Simulation summary

When a tungsten atom occupying a lithium lattice site (W_Li) in LiNbO3-type TaLiO₃ is calculated with r²SCAN (remark: the spin is unsure), the local moment on the W atom (charge +4, in its PAW sphere) is 0.79 μB, the local moment on the W atom (charge +3, in its PAW sphere) is 1.57 μB, the local moment on the W atom (charge +2, in its PAW sphere) is 2.24 μB and the local moment on the W atom (charge +1, in its PAW sphere) is 1.59 μB.